Calculated properties

compound & space group & method & result \\
\hline
MnLi$_{2}$O$_{2}$F & P$\bar{1}$, triclinic & r2SCAN+U & splitting between the top valence band and the next same-spin band 0.03 eV \\
C$_{16}$H$_{30}$NiO$_{6}$ & P$\bar{1}$, triclinic & r2SCAN+rVV10 & splitting between the top valence band and the next same-spin band 0.48 eV; magnitude of the VBM offset between spin channels 0.16 eV \\
AgMg2Nb2O8 & P-1 & DFT-r2SCAN & splitting between the top valence band and the next same-spin band 0.08 eV \\
NpMg$_{2}$Na$_{3}$Se$_{6}$ & C2/m, monoclinic & DFT-r2SCAN & splitting between the top valence band and the next same-spin band 0.01 eV \\
ZnPdScO4 & C2/c & DFT-r2SCAN & splitting between the top valence band and the next same-spin band 0.00 eV \\
SrCoZr2N4 & Cmcm & DFT-r2SCAN & splitting between the top valence band and the next same-spin band 0.00 eV \\
FeSO$_{3}$ & Pnma, orthorhombic & r2SCAN+U & splitting between the top valence band and the next same-spin band 0.00 eV \\
monoclinic Na$_2$PuTe$_3$ & #12 & r2SCAN+rVV10 & splitting between the top valence band and the next same-spin band 0.02 eV \\
IrCuBa$_{2}$O$_{6}$ & I4/mmm, tetragonal & DFT-r2SCAN & splitting between the top valence band and the next same-spin band 0.04 eV \\
AlFe$_{2}$YSr$_{2}$O$_{7}$ & Ima2, orthorhombic & r2SCAN+U & splitting between the top valence band and the next same-spin band 0.16 eV \\
HfMnBr$_{6}$ & P$\bar{3}$1c, trigonal & r2SCAN+U+rVV10 & splitting between the top valence band and the next same-spin band 0.00 eV \\
Ta$_{3}$PuTl$_{2}$O$_{12}$ & R$\bar{3}$m, rhombohedral & DFT-r2SCAN & splitting between the top valence band and the next same-spin band 0.08 eV \\
MnMgPbCl$_{6}$ & P$\bar{3}$1c, trigonal & r2SCAN+U+rVV10 & splitting between the top valence band and the next same-spin band 0.23 eV \\
IrSr$_{2}$Li$_{3}$O$_{6}$ & P$\bar{1}$, triclinic & DFT-r2SCAN & splitting between the top valence band and the next same-spin band 0.26 eV \\
orthorhombic Mn$_{2}$GdO$_{5}$ & - & r2SCAN+U & splitting between the top valence band and the next same-spin band 0.00 eV \\
PaOS & P4/nmm, tetragonal & DFT-r2SCAN & splitting between the top valence band and the next same-spin band 0.01 eV \\
TcH2Br6 & C2/c & r2SCAN+rVV10 & splitting between the top valence band and the next same-spin band 0.00 eV \\
TlAg2RuCl6 & R-3 & r2SCAN+rVV10 & splitting between the top valence band and the next same-spin band 0.06 eV \\
CuAgCs$_{2}$F$_{6}$ & I4/mmm, tetragonal & DFT-r2SCAN & splitting between the top valence band and the next same-spin band 0.24 eV \\
La6CoBr10 & P-1 & r2SCAN+rVV10 & splitting between the top valence band and the next same-spin band 0.20 eV \\
6H-perovskite Ir$_{2}$Ba$_{3}$NaO$_{9}$ & - & DFT-r2SCAN & splitting between the top valence band and the next same-spin band 0.16 eV \\
VLiRb$_{2}$Br$_{6}$ & C2/m, monoclinic & r2SCAN+U+rVV10 & splitting between the top valence band and the next same-spin band 0.00 eV \\
Na2CeCrF8 & P-1 & r2SCAN+U & splitting between the top valence band and the next same-spin band 2.26 eV \\
VHfI$_{6}$ & P$\bar{3}$1m, trigonal & r2SCAN+U+rVV10 & splitting between the top valence band and the next same-spin band 0.00 eV \\